DFT results

crystal & system & functional & remark & E$_{TS}$(covered) − E$_{TS}$(clean), both relative to the gas phase [eV] \\
\hline
reaction Ru(CH2CHCH2)2(cod)* + O* → Ru(CH2CHCH2)(CH2CHCH)(cod)* + OH* on Ru(0001) precovered with 7.5 O per nm² & 1.59 nm² cell, cod: 1,5-cyclooctadiene & optB88-vdW//rev-vdW-DF2 & the same calculation in rev-vdW-DF2 missed its lab check on clean surfaces' barriers; the clean surface's cell may differ in width & 0.56 \\
dissociation of adsorbed (CH3)2NNH2 into adsorbed CH3N(CH2)NH2 and H on Mo(110) at an EtCp precoverage of 2.3 nm⁻² & 1.75 nm² cell & rev-vdW-DF2 & this method missed its lab check on clean surfaces' barriers; the clean surface's cell may differ in width & 1.16 \\
reaction Ru(Me-amd)2(CO)2* → Ru(Me-amd)2(CO)* + CO* on Al-terminated RuAl(100) precovered with 4.3 C2H5 per nm² & 1.61 nm² cell, Me-amd: N,N'-dimethylacetamidinate & RPBE//rev-vdW-DF2 & it binds differently on the clean surface & 4.51 \\
Si$_2$H$_6$* + F* → SiH$_3$SiH$_2$* + HF* on TaSi$_2$(10$\bar{1}$2) (Si termination, precovered with 15.7 F per nm²) & in-plane cell area 1.53 nm² & optB88-vdW//rev-vdW-DF2 & the same calculation in rev-vdW-DF2 missed its lab check on clean surfaces' barriers; the layer has a lower arrangement that the search missed; the surface itself rearranges; the layer rearranges into a lower form than its reference; the search may have missed a lower arrangement of the layer; may include a further rebuilding of the surface; it binds differently on the clean surface & 0.92 \\
reaction Ni(CH2CHCH2)(Cp)* → Ni(CH2CHCH2)* + (Cp)* on Ni-terminated δ-Ni2Si(100) (axes b < a < c) precovered with 1.9 CH2CHCH2 per nm² & in-plane cell area 1.05 nm² & rev-vdW-DF2 & this method missed its lab check on clean surfaces' barriers; the layer rearranges into a higher form than its reference, and a lower one may exist; it binds differently on the clean surface & 1.15 \\
the reaction Ni(EtCp)2* → Ni(cyclo[C(CHCH3)CHCHCHCH])(EtCp)* + H* on Al/Ni-terminated NiAl(110) precovered with 1.8 CH3CH(CH2)CH3 per nm² & 1.64 nm² cell & optB88-vdW//rev-vdW-DF2 & the same calculation in rev-vdW-DF2 missed its lab check on clean surfaces' barriers; it binds differently on the clean surface & -0.46 \\
reaction H2* + Cl* → HCl* + H* on Ru/Si-terminated CsCl-type RuSi(110) precovered with 8.2 Cl per nm² & in-plane cell area 0.97 nm² & optB88-vdW//rev-vdW-DF2 & the same calculation in rev-vdW-DF2 missed its lab check on clean surfaces' barriers; the layer has a lower arrangement that the search missed; the surface itself rearranges; the layer rearranges into a higher form than its reference, and a lower one may exist; the search may have missed a lower arrangement of the layer; it binds differently on the clean surface & 1.02 \\
CH$_3$CH(CH$_3$)OH(ads) → CH$_3$CH(CH$_3$)O(ads) + H(ads) on MeCp-covered Rh(111) (1.9 MeCp/nm²) & in-plane cell area 1.57 nm² & RPBE//rev-vdW-DF2 & it binds differently on the clean surface; the clean surface's cell may differ in width & 0.06 \\
MoF$_6$* dissociation into MoF$_5$* and F* on Si-terminated Mo$_3$Si(110) with 5.2 preadsorbed I atoms per nm² & in-plane cell area 1.35 nm² & optB88-vdW//rev-vdW-DF2 & the same calculation in rev-vdW-DF2 missed its lab check on clean surfaces' barriers; it binds differently on the clean surface & 0.10 \\
elementary step Co(CH$_2$CHCH$_2$)(CO)$_3$* → Co(CH$_2$CHCH$_2$)(CO)$_2$* + CO* on CoSi(100) (Co/Si termination) precovered with 6.4 Cl per nm² & in-plane cell area 1.56 nm² & RPBE//rev-vdW-DF2 & the barrier may be too high, as the path starts above the reactants' lowest state; the saddle has no imaginary mode on a rigid slab; the surface itself rearranges; the layer rearranges into a higher form than its reference, and a lower one may exist; the clean surface's value is doubtful & 3.38 \\
reaction Ir(EtCp)(cod)* → Ir(cod)* + (EtCp)* on Ir(211) precovered with 5.5 H per nm² & 1.82 nm² cell, cod: 1,5-cyclooctadiene & rev-vdW-DF2 & this method missed its lab check on clean surfaces' barriers; the barrier may be far too high, as the path may not begin at the reactant's lowest pose; the clean surface was searched harder than the layer; DFT didn't follow the whole path; it binds differently on the clean surface & 3.32 \\
AlI$_3$* dissociation into AlI$_2$* and I* on Al-terminated Al$_3$Ti(110) with 15.0 preadsorbed F atoms per nm² & in-plane cell area 1.4 nm² & r2SCAN+rVV10//rev-vdW-DF2 & the same calculation in rev-vdW-DF2 missed its lab check on clean surfaces' barriers; the layer has a lower arrangement that the search missed; the surface itself rearranges; the layer rearranges into a higher form than its reference, and a lower one may exist; may include a further rebuilding of the surface; only an estimate, as no saddle converged; it binds differently on the clean surface & 2.49 \\
hydrogen transfer to the surface (SiH$_3$CH$_3$* → SiH$_2$CH$_3$* + H*) on Si-terminated C54-TiSi$_2$(111) with an initial Br adatom density of 8.8 nm⁻² & in-plane cell area 1.36 nm² & rev-vdW-DF2 & this method missed its lab check on clean surfaces' barriers; the layer has a lower arrangement that the search missed; the surface itself rearranges; the search may have missed a lower arrangement of the layer; may include a further rebuilding of the surface; the layer is metastable; it binds differently on the clean surface; the clean surface's value is doubtful & 1.10 \\
surface reaction Nb(CH$_3$)$_3$Cl$_2$(a) → Nb(CH$_3$)$_2$Cl$_2$(a) + CH$_3$(a) on Si-terminated NbSi$_2$(10$\bar{1}$2) with I preadsorbed at 5.2 atoms nm⁻² & in-plane cell area 1.53 nm² & RPBE//rev-vdW-DF2 & the layer rearranges into a higher form than its reference, and a lower one may exist; it binds differently on the clean surface & 3.76 \\
reaction SiH3N(CH3)2* → N(CH3)2* + SiH3* on Si-terminated CoSi2(111) precovered with 3.4 (EtCp) per nm² & in-plane cell area 1.49 nm² & r2SCAN+rVV10//rev-vdW-DF2 & the same calculation in rev-vdW-DF2 missed its lab check on clean surfaces' barriers; the layer has a lower arrangement that the search missed; it binds differently on the clean surface; the clean surface's cell may differ in width; the clean surface's value is doubtful & 1.45 \\
dissociation of adsorbed Si$_2$Cl$_6$ into 2 SiCl$_3$* on Ni/Si-terminated NiSi(111) precovered with 2.6 PF$_3$ nm⁻² & in-plane cell area 1.16 nm² & rev-vdW-DF2 & this method missed its lab check on clean surfaces' barriers; only an estimate, as no saddle converged; the clean surface's value is doubtful; further bonds break past the saddle; it binds differently on the clean surface & 0.67 \\